Calculated properties

1. Eu(NO3)(OH)2 (No. 4): r2SCAN+rVV10 monolayer electron affinity 7.55 eV, monolayer thickness between outermost atomic centers 8.90 Å, centre-to-centre layer separation in the crystal 7.56 Å, min. interlayer contact length 1.84 Å
2. Sr2Bi2Te5 (No. 164): r2SCAN+rVV10 monolayer electron affinity 4.43 eV, monolayer thickness between outermost atomic centers 15.30 Å, strain ε of the layer when freed from the bulk -0.4 %, centre-to-centre layer separation in the crystal 18.15 Å, min. interlayer contact length 3.91 Å
3. GaTe (C2/m): r2SCAN+rVV10 monolayer electron affinity 3.91 eV, monolayer thickness between outermost atomic centers 3.56 Å, centre-to-centre layer separation in the crystal 6.15 Å, min. interlayer contact length 3.92 Å
4. InS (No. 194): r2SCAN+rVV10 monolayer electron affinity 4.36 eV, monolayer thickness between outermost atomic centers 5.15 Å, strain ε of the layer when freed from the bulk -0.3 %, centre-to-centre layer separation in the crystal 8.11 Å, min. interlayer contact length 3.72 Å
5. Y2GeCl2 (R-3m): r2SCAN+rVV10 monolayer electron affinity 4.07 eV, monolayer thickness between outermost atomic centers 6.35 Å, strain ε of the layer when freed from the bulk 0.0 %, centre-to-centre layer separation in the crystal 9.21 Å, min. interlayer contact length 3.71 Å
6. TlNbO3 (No. 148): r2SCAN+rVV10 monolayer electron affinity 2.07 eV, monolayer thickness between outermost atomic centers 5.16 Å, strain ε of the layer when freed from the bulk -1.0 %, centre-to-centre layer separation in the crystal 6.61 Å, min. interlayer contact length 3.35 Å
7. WO2F2 (No. 63): r2SCAN+rVV10 monolayer electron affinity 5.94 eV, monolayer thickness between outermost atomic centers 3.61 Å, centre-to-centre layer separation in the crystal 4.17 Å, min. interlayer contact length 2.76 Å
8. NiCo2O6 (No. 64): r2SCAN+U+rVV10 monolayer electron affinity 7.21 eV, monolayer thickness between outermost atomic centers 1.87 Å, centre-to-centre layer separation in the crystal 4.41 Å, min. interlayer contact length 2.90 Å